1. Ru [P63/mmc], adsorbed atomic Cl on the (0001) surface, unreconstructed, with the B step (close-packed, with a triangular microfacet), on the vicinal (01-19) surface with terraces 10.5 Å wide on average, between A and B steps in turn, one Cl per 8.1 Å of step, with Cl in the terrace's middle, in an hcp hollow, bonded to 3 Ru of the terrace: PBEsol height above the unrelaxed terrace 1.82 Å, shortest Cl-Ru distance 2.42 Å
2. Cu [Fm-3m], solute Si on the (111) surface, unreconstructed, with the B step (close-packed, with a triangular microfacet), on the vicinal (332) surface with terraces 11.7 Å wide, one Si per 7.6 Å of step, with Si as an adatom on the terrace, in an hcp hollow: PBEsol height above the unrelaxed terrace 1.66 Å, shortest Si-Cu distance 2.26 Å